Calculated properties

orthorhombic Mg12Rb2CsAs9 [Cmmm, orthorhombic] was studied in r2SCAN, where its cell volume per atom equals 26.4 Å³/atom.
orthorhombic Pt2Ni6Zr [Immm, orthorhombic] was studied in PBEsol, where its cell volume per atom equals 12.4 Å³/atom.